DFT results

Co4SiGe in Pmn21 was studied in r²SCAN, where its calculated E_g equals 0.0 eV.

Ga on the Co site in Co2AlSi2 in P-3m1 (site fraction 1/12) was studied in GGA-PBEsol, where its D(E) averaged from about 0.4 eV below to about 0.4 eV above E_F equals 0.248 states/eV per atom.

A neutral vacant Ca site in Sr2CaSnTe4 in P2/m (relative to the pure elements, supercell of 32 atoms) was studied in r2SCAN+rVV10, where its formation energy E_f equals 5.8 eV.

Sc on the Zr site in CaY2ZrP4 in P2/m (site fraction 1/4) was studied in HSE (remark: doubtful: it includes the strain energy of another functional's geometry), where its substitution energy E_sub equals 0.3 eV.

Cl on the O site (site 3 of 3) in Ba4AgAuO6 in Cmcm (site fraction 1/12) was studied in r²SCAN, where its unit-cell parameter a equals 13.55 angstrom, its length of lattice vector b equals 5.927 angstrom, its c-axis length equals 11.45 angstrom, its mean nearest-neighbor distance d_NN of the dopant site equals 2.440 angstrom and its change in average atomic volume equals 4.472 %.

Within r²SCAN, a (100)-oriented slab of La2Ru2Ga2C (~13 Å thick, indexed on the ordered crystal's axes) is found to have a D(E) averaged from about 0.2 eV below to about 0.2 eV above E_F of 0.588 states/eV per atom.

Within HSE, the (10-10) surface of Zr6CN2 in P-31m (19.6 Å film) is found to have a WF of 3.0 eV.

La3ScZn4 (1 1 0) in P4/mmm (7.4 Å thick) was studied in HSE, where its calculated E_g equals 0.0 eV.

The (11-20) surface of FeCo4Ni2 in R3m (4.9 Å film) was studied in GGA-PBEsol, where its average distance from each atom to its closest neighbor equals 2.357 angstrom, its distance between the top and bottom atomic planes of the slab equals 3.771 angstrom and its shortest nearest-neighbor distance equals 2.344 angstrom.

Within r²SCAN, a neutral vacant Ir site in Ir2PdSi2 in P4/mbm (relative to the pure elements, supercell of 40 atoms) is found to have a formation energy E_f of 1.2 eV.

Within GGA-PBEsol, Sr2CaP4 (0 1 0) in Fdd2 (8.6 Å thick) is found to have an electron affinity of 2.2 eV.

BeCd2O3 in Cmc21 was studied in r²SCAN, where its E_f equals -1.7 eV/atom.

Sc on the Ti site in TiSn3SSe7 in P3m1 (site fraction 1/4) was studied in BEEF-vdW (remark: doubtful), where its substitution energy E_sub equals -1.0 eV.

Within HSE, a neutral vacant Al site (site 1 of 6) in Al3NAsSb in Cm (relative to the pure elements, supercell of 36 atoms) (remark: doubtful: it includes the strain energy of another functional's geometry) is found to have a formation energy E_f of 1.5 eV.

A neutral vacant Si site (site 2 of 3) in La2Rh3AlSi4 in P-4m2 (relative to the pure elements, supercell of 30 atoms) was studied in LAK (remark: doubtful: it includes the strain energy of another functional's geometry), where its formation energy E_f equals 1.1 eV.

Within GGA-PBEsol, LaCo2SiP in I4mm (remark: without LO-TO splitting) is found to have an ω_max(Γ) of 377 cm⁻¹.

Within PET-OMat-S (machine-learned potential), Pb on the Sn site (next to 2 Si and 2 Sn) in Sn4Ge3Si5 in Pm (site fraction 1/8) is found to have a substitution energy E_sub of 0.6 eV.

A neutral vacant Te site (site 5 of 5) in Bi3SbSTe5 in Cm (relative to the pure elements, supercell of 30 atoms) was studied in rVV10, where its formation energy E_f equals 1.7 eV.

Within DD-RSH-CAM, a neutral vacant F site in KBPO4F in Cc (supercell of 48 atoms) is found to have a calculated HOMO-LUMO gap of 5.705 eV, a net spin magnetisation per cell of 1 Bohr magnetons and a maximum atom-resolved spin moment of 0.189 Bohr magnetons.

Within r²SCAN, NaGaSe2 in I-42d is found to have a volume of 26 Å3/atom.

Within HSE, rhombohedral EuOF is found to have a net magnetization of 2.0 Bohr magnetons per atom.

Ba6Mg6As5PH6 in P31m was studied in DD-RSH-CAM, where its calculated E_g equals 2.6 eV.

Co on the Cu site (site 2 of 2) in Cu2NiSnO4 in P2/m (x_Co = 12.5%) was studied in HSE, where its calculated max. energy gap near E_F equals 1.072 eV, its calculated HOMO-LUMO gap equals 1.072 eV, its net spin magnetisation per cell equals 10 Bohr magnetons and its maximum atom-resolved spin moment equals 2.009 Bohr magnetons.

NbRu3Ni2Al4 in Amm2 was studied in r2SCAN+rVV10, where its E_f equals -0.6 eV/atom.